Calculated properties

Within r2SCAN, F diffusion along the Ir(111)/Ta-terminated WC-type TaN(0001) coincidence interface (16:13 coincidence cell, rotation angle 13.9°, TaN strained by 2.7% and 2.7%) (remark: this method missed its lab check; an idealized interface; metastable, as the host can rebuild around the defect) is found to have an energy barrier for migration along [-101] of the pair formed by F on an Ir site and an Ir vacancy of 2.82 eV and an energy barrier for migration along [1-21] of the pair formed by F on an Ir site and an Ir vacancy of 2.82 eV.